Computed values

[HSE06 + SOC] InAs/In0.125Al0.875As0.375Sb0.625 heterojunction on In0.75Al0.25As(001): ΔEc (In0.125Al0.875As0.375Sb0.625 relative to InAs) = 1.25 eV, ΔEv (InAs relative to In0.125Al0.875As0.375Sb0.625) = -0.0651 eV, computed energy gap of InAs = 0.316 eV, computed energy gap of In0.125Al0.875As0.375Sb0.625 = 1.50 eV
[HSE06 + SOC] Ga0.8125Al0.1875N/Ga0.1875Al0.8125N heterojunction on Ga0.8125Al0.1875N(10−10): ΔEc (Ga0.1875Al0.8125N relative to Ga0.8125Al0.1875N) = 0.667 eV, computed energy gap of Ga0.8125Al0.1875N = 3.62 eV, computed energy gap of Ga0.1875Al0.8125N = 4.70 eV
[a dielectric-dependent hybrid + SOC] K0.5Ag0.5NbO3/KTaO3 on KTaO3(001) (remark: this method failed a lab check: barrier for electrons): ΔEc (KTaO3 relative to K0.5Ag0.5NbO3) = 0.600 eV
[a dielectric-dependent hybrid + SOC] AgTaO3/Y0.5La0.5ScO3 heterojunction on SrZr0.25Ti0.75O3(001) (remark: this method failed a lab check: barrier for electrons): ΔEc (Y0.5La0.5ScO3 relative to AgTaO3) = 2.39 eV